Computed values

An In atom (with a share of the trapped electrons; neighbours O at 2.10, 2.10, 2.14, 2.29 and 2.32 Å; nearest metal Ga at 2.99 Å; 2.0 Å from the defect) at an O vacancy (charge 0; the missing O was bonded to 3 In and 1 Zn; nearest metals In at 1.4 Å, In at 2.0 Å, In at 2.7 Å, Zn at 2.7 Å and Ga at 3.1 Å) in amorphous InGaZnO4 cooled from the melt at 3 K/ps was studied in HSE06 on r2SCAN geometries (remark: such values missed their lab check, which had only other elements; a learned potential made the glass; it may ionize in a larger cell), where its ¹¹⁵In NQCC (C_Q) equals 77 MHz and its quadrupolar asymmetry equals 0.82.